Computed values

r²SCAN+rVV10 predicts that Nb2AlC (0001) (P63/mmc) on a TaSi2 (0001) (P6422) substrate has a work of separation of 5.22 J/m², a shortest distance across of 2.53 Å and a contact potential of 0.487 eV.
r²SCAN+rVV10 predicts that P63/mmc Ru(0001) on F-43m GaAs(111)B (remark: this method failed a lab check: work of separation) has a work of separation of 3.13 J/m².
r²SCAN+rVV10 with HSE06 band edges predicts that TiAl3 (101) (I4/mmm) on a CaPtO3 (010) (Cmcm) substrate (remark: this method failed a lab check: a barrier's change between two metals on one substrate) has an electron barrier of 0.600 eV and a hole barrier of 2.51 eV.
r²SCAN+rVV10 with HSE06 band edges predicts that the 2D heterostructure ZrSeS/W0.5Mo0.5Se2 has an electron barrier from the lower sheet into the upper of -1.14 eV.
r²SCAN+rVV10 predicts that Fm-3m Al(100) on Fd-3m ZnGa2O4(110) (remark: this method failed a lab check: work of separation) has a work of separation of 2.03 J/m².
HSE06 with spin–orbit coupling gives a Ge0.4375Si0.5625/Ge0.5625Si0.4375 heterostructure on a (001) Si substrate an electron barrier from the first layer into the second of 0.0486 eV, a hole barrier from the first layer into the second of -0.132 eV, a computed first layer's gap of 0.816 eV and a computed second layer's gap of 0.733 eV.
r²SCAN+rVV10 predicts that GaSe (0001) (P-6m2) on a Na2PtO2 (010) (Immm) substrate has a work of separation of 0.438 J/m², a shortest distance across of 3.02 Å and an interface dipole of 0.591 eV.
r²SCAN+rVV10 gives NaCl (110) (Fm-3m) on an AlGaN2 (100) (Pmc21) [wurtzite (11-20)] substrate a work of separation of 0.721 J/m², a shortest distance across of 2.25 Å and an interface dipole of -1.83 eV.
r²SCAN+rVV10 gives ZrIr3 (110) (Pm-3m) on a W (110) (Im-3m) substrate a work of separation of 5.90 J/m², a shortest distance across of 2.52 Å and a contact potential of -0.218 eV.
r²SCAN+rVV10 with HSE06 band edges gives NbAu2 (10-10) (P6/mmm) on a LaAlO3 (110) (Pm-3m) substrate, coincidence cell 2 (remark: this method failed a lab check: a barrier's change between two metals on one substrate) an electron barrier of 0.653 eV and a hole barrier of 4.22 eV.
r²SCAN+rVV10 gives Fm-3m Ir(100) on Fm-3m Ir2P(100) a work of separation of 6.81 J/m², a shortest distance across of 2.72 Å and a contact potential of 0.560 eV.
r²SCAN+rVV10 gives BaTiO3 (11-20) (R3m) on a BP (110) (F-43m) substrate a work of separation of 1.56 J/m², a shortest distance across of 1.45 Å and an interface dipole of -1.73 eV.